{"compound": "P63/mmc Er(0001) on Fddd RuAl2(001)", "method": "r2SCAN+rVV10 with HSE06 band edges", "remark": "this method failed a lab check: a barrier's change between two metals on one substrate; 4f levels left out", "electron barrier height [eV]": 0.853, "hole barrier height [eV]": -0.260}